First-principles data

TiTa$_2$Si$_2$C$_5$ in P3m1, #156 / r2SCAN-L / formation enthalpy: -0.2 eV per atom
CaAg$_2$S$_2$ in P$\bar{3}$m1, #164 / PET-OMAD-S+D3(BJ) (machine-learned potential) / formation enthalpy: -1.0 eV per atom
MgCdZn$_2$Te$_4$ in I$\bar{4}$, #82 / LDA / formation enthalpy: -0.5 eV per atom
InPbTe in R$\bar{3}$m, #166 / MACE-MPA-0 (machine-learned potential) (remark: doubtful: it includes the strain energy of another functional's geometry) / formation enthalpy: -0.1 eV per atom
ordered Mg$_{0.75}$Zn$_{0.25}$O in P$\bar{6}$m2, #187 / SevenNet-0 (machine-learned potential) / formation enthalpy: -2.4 eV per atom
CaPbF6 in R-3 / r2SCAN+D3(BJ) (remark: doubtful: it includes the strain energy of another functional's geometry) / formation enthalpy: -2.9 eV per atom
Ge$_2$O$_3$ in P2$_1$/c, #14 / LAK (remark: doubtful: it includes the strain energy of another functional's geometry) / formation enthalpy: -1.5 eV per atom
Sr$_2$Ca$_2$Bi$_2$S in I4/mmm, #139 / r2SCAN / formation enthalpy: -1.5 eV per atom
Zr$_2$CdN in Cmcm, #63 / PET-OMat-S (machine-learned potential) / formation enthalpy: -1.0 eV per atom
ZrN in P6$_3$/mmc, #194 / HSE06 (remark: doubtful: it includes the strain energy of another functional's geometry) / formation enthalpy: -1.9 eV per atom [experimental value: ZrN (Fm-3m): formation enthalpy -87 kcal/mol (298 K)]
NaRhTe2 in R-3m / r2SCAN / formation enthalpy: -0.7 eV per atom
Nb$_2$WC$_2$ in R3m, #160 / PBEsol / formation enthalpy: -0.4 eV per atom
TiMo$_3$S$_6$Te$_2$ in P3m1, #156 / HSE06+D3(BJ) / formation enthalpy: -0.9 eV per atom
Na$_2$GeBr$_2$Cl$_2$ in Cmmm, #65 / PBEsol / formation enthalpy: -1.4 eV per atom
Ca$_2$AlN$_4$ in I4/mmm, #139 / rMS-RPBEl / formation enthalpy: 0.2 eV per atom
Sn$_3$As$_4$ in P$\bar{4}$3m, #215 / TPSS (remark: doubtful: it includes the strain energy of another functional's geometry) / formation enthalpy: 0.0 eV per atom